wet-chemical oxidation by aqueous HO2⁻ of the Si-Si bond of Si(OH)F-Si on a Si(100)-like edge of a 10-atom Si cage cluster passivated with H, 3 further explicit waters, etchant at 1 mol/L, multistep oxidation by r2SCAN-D4/SMD//B3LYP-D4 (remark: this method missed its lab check; the change with temperature is unreliable; rough, as its top isn't a saddle) → base-10 logarithm of the per-bond Eyring rate in s⁻¹ at 80 °C and an etchant concentration of 1 mol L⁻¹ 7.1
amorphous In-Ga-Zn oxide (In:Ga:Zn = 2:1:1), O atom (bonded to 2 In, 1 Ga and 1 Zn at 1.92 to 2.56 Å), defect-free, quenched sample 1 by r2SCAN (remark: such values missed their lab check; a learned potential made the glass) → nuclear quadrupole coupling constant C_Q of ¹⁷O 3.70 MHz, quadrupole asymmetry parameter η 0.58
interstitial H in amorphous In-Ga-Zn oxide (In:Ga:Zn = 4:2:3), mean over sites by DD-PBE0 (remark: a learned potential made the glass; not checked against measurements) → lowest single-hop oxygen-to-oxygen proton migration barrier, charge +1 0.68 eV
reactant complex of the gas-phase abstraction Ir(MeCp)(chd) + H → Ir(cyclo[CH2CHCHCHCHCH])(MeCp) + H2, doublet; chd: 1,3-cyclohexadiene by ωB97M-V//ωB97X-D3(BJ) (remark: not checked against measurements) → enthalpy at 298 K with respect to the infinitely separated reactants -111.4 kJ/mol
B-substituted wurtzite AlN (16.7% of all cation sites) with neighboring c-plane cation layers filled one by one, stress-free, Al40B8N48 cell, single domain by HSE06 (remark: not checked against measurements) → piezoelectric tensor component e33 1.63 C m⁻², piezoelectric tensor component e31 -0.43 C m⁻², piezoelectric tensor component e15 -0.34 C m⁻², e31,f -0.89 C m⁻²
magnesium and tungsten co-doped tetragonal-phase ZrO2 (P42/nmc), at 3.12% and 3.12% of cation sites, respectively, stress-free, one quasi-random Zr30MgWO64 cell by r2SCAN+rVV10 (remark: this method missed its lab check) → mean strain-clamped static permittivity, electronic plus ionic 49.7, smallest principal component of the clamped static dielectric tensor 19.3, intermediate principal component of the static permittivity tensor (clamped) 61.4, largest principal static dielectric constant at fixed strain 68.4
monoclinic gallium(III) oxide, Pt_Ga center, on the Ga site with 6 O neighbours at a mean 2.00 Å, net spin 1 μB at charge 0 and 0 μB at charge -1 by HISS (remark: such values missed their lab check) → relaxation energy in charge state 0, from the equilibrium geometry of charge state -1 1.61 eV, Huang–Rhys factor in charge state 0, starting from the geometry of charge state -1 35, ħΩ (charge 0, 0/-1 configuration coordinate) 42 meV, relaxation energy in charge state -1, from the equilibrium geometry of charge state 0 1.64 eV, Huang–Rhys factor in charge state -1, starting from the geometry of charge state 0 43, ħΩ (charge -1, 0/-1 configuration coordinate) 34 meV
ruthenium aluminide (Pm-3m), Ta_Al at the (110) APB, with a shift of 1/2[1-11], after sliding sideways from the ideal structure by PBEsol on r2SCAN geometries (remark: not checked against measurements) → segregation energy at the site closest to the fault plane (negative = bound) 0.212 eV, ΔE_seg (most favorable site near the fault, negative = segregation favored) 0.002 eV
Al-to-Ta transfer of CH3CH(CH2)CH3 on Al-terminated Al3Ta(110) (Al(CH3CH(CH2)CH3)3F* + TaF4* → Al(CH3CH(CH2)CH3)2F* + Ta(CH3CH(CH2)CH3)F4*) by rev-vdW-DF2 (remark: this method puts whole depositions too far uphill) → ΔE_r (each adsorbed species calculated separately) -0.22 eV
pair of neutral As and Tc atoms in vacuum, lowest electronic state found, spin-unrestricted by scalar-relativistic r2SCAN → ⟨S^2⟩ at 0.7 Å separation 0.00, ⟨S^2⟩ at 0.8 Å separation 0.00, ⟨S^2⟩ at 0.9 Å separation 0.00, ⟨S^2⟩ at 1 Å separation 0.00, ⟨S^2⟩ at 1.1 Å separation 0.00, ⟨S^2⟩ at 1.2 Å separation 0.26
gaseous MoO2Me⁻, triplet, anion of: methyldioxomolybdenum by ωB97X-D3(BJ) (remark: a ground state's spin is unsure) → Mo(center)–O(ligand) distance 1.735 Å, r(Mo-C) 2.201 Å, angle between the Mo–C and Mo–O bonds 116 °, oxygen–molybdenum–oxygen angle 128 °
uncovered (111) face of rhodium, C atom (in C5H5Ru; bonded to H, 2 C and Ru; one of 5 alike) of the adsorbed product of the step RuCp2 → Ru(C5H5)* + C5H5*, coverage 1.01 per nm² by RPBE ΔSCF on r2SCAN+rVV10 geometries (remark: its lab check passed, but had no case like this; the product may have lower forms) → E_B(C 1s) (E_F = 0, calibrated to one experimental line) 284.51 eV